lithium niobate-type FeO₃Ti, point defect Ge_Fe, site fraction 1/8
functional: LAK
remark: doubtful: it includes the strain energy of another functional's geometry
substitution energy: 2.1 eV

GeHf₂Si₃(100) [C2], slab thickness = 4.4 Å
functional: PBEsol
mean distance to the nearest neighbour: 2.502 Å
distance between the film's outermost nuclei: 2.466 Å
shortest distance between two atoms: 2.421 Å

NbO₃Pb [Pm-3m], point defect Al_Pb, site fraction 1/8
functional: SevenNet-l3i5 (machine-learned potential)
substitution energy: 0.9 eV

WMoSe4 [C2/m], sheet, 1 layer
functional: PBE+D3(BJ)
cleavage energy: 0.6 J/m2

Y2Sc3N5 [I4/mmm], (110) surface, 9.3 Å film
functional: PBEsol
work function: 3.2 eV

Hf₂SSeTe₄Zr [Cm]
functional: optB88-vdW
remark: doubtful: it includes the strain energy of another functional's geometry
energy of formation: -1.2 eV/atom

α-gallium sesquioxide [R-3c], point defect Mg_Ga, site fraction 1/16
functional: PBEsol
substitution energy: 0.4 eV

IrRu(110) [P4/mmm], slab thickness = 3.8 Å
functional: WC
density of states within about 0.2 eV of the Fermi level: 1.885 states/eV per atom

AlInSeTe [P3m1]
functional: rev-vdW-DF2
lattice constant a: 4.056 Å
lattice constant c: 17.22 Å

Ge₂SiSn [P-4m2]
functional: PBEsol
transverse speed of sound in a polycrystal: 2.883 km/s
elastic Debye temperature: 326.8 K

BaZn2P2 [I4/mmm], (101) surface, 7.6 Å film
functional: PBEsol
electron affinity: 3.9 eV

CuZnS2 [P3m1], Ag substituting for Cu, under +2% of biaxial strain in the (0001) plane, 1 in 9
functional: PBE
remark: doubtful: it includes the strain energy of another functional's geometry
substitution energy: 0.5 eV

beta-trigermanium tetranitride(0001) [P6₃/m], slab thickness = 4.7 Å
functional: PBE
calculated band gap: 0.3 eV

metallic silver (Ag) [Fm-3m], neutral point defect V_Ag, 27-atom supercell, referenced to the pure elements
functional: SCC-DFTB (tight binding)
defect formation energy: 1.2 eV
measured: Ag (fcc, Fm-3m): vacancy formation energy 1.11 eV

nickel monoaluminide (NiAl) [R-3m], neutral point defect Hᵢ, +1.6% equibiaxial strain in (0001) ∥ cubic {111}, supercell size: 32 atoms, μ at the Al-rich limit
functional: MACE-MPA-0 (machine-learned potential)
defect formation energy: 0.2 eV

Pb₃Sn(0001) [P6₃/mmc], slab thickness = 5.6 Å
functional: PBEsol
surface energy: 0.3 J/m2

HgTe [F-43m], (110) surface, 14.0 Å film
functional: PBEsol
electron affinity: 4.5 eV
measured: HgTe (F-43m): electron affinity 5.5 eV

CoCuNiRu(100) [I-4m2], slab thickness = 7.1 Å
functional: SevenNet-0 (machine-learned potential)
surface energy: 1.8 J/m2

magnesium hafnate (MgHfO₃) [R3c], neutral point defect V_O, 40-atom supercell, referenced to the pure elements
functional: MACE-MPA-0 (machine-learned potential)
defect formation energy: 7.1 eV

STeTi [P3m1], 2D sheet, 3-layer-thick film
functional: PBE+D3(BJ)
remark: doubtful
work function: 4.6 eV

Bi₄Se₅Te [C2/m]
functional: PET-OMat-S+D3(BJ) (machine-learned potential)
energy of formation: -0.3 eV/atom

CuO₄Sr₂, thin (001)-oriented layer, roughly 12 angstroms thick, using the ordered phase's crystallographic axes, outermost strontium atoms replaced by calcium
functional: LDA
remark: doubtful
density of states within about 0.2 eV of the Fermi level: 0.677 states/eV per atom

corundum V2O3 [R-3c], (0001) surface, 4.7 Å film
functional: PBEsol+U
remark: doubtful: it includes the strain energy of another functional's geometry
surface energy: 1.9 J/m2

CGeSi₅Sn [Cm]
functional: MACE-MPA-0 (machine-learned potential)
remark: doubtful: it relaxed to a cell whose proportions differ from the given one's by over 8%
shear modulus (Hill average): 26.97 GPa
Young's modulus (Hill average): 70.42 GPa
highest zone-centre vibration of the computed cell: 550.1 cm⁻¹
energy of mixing from SnGe2Si5 and SnC2Si5 in the Cm structure: 122.0 meV/atom
Poisson's ratio (Hill average): 0.305
longitudinal speed of sound in a polycrystal: 5.087 km/s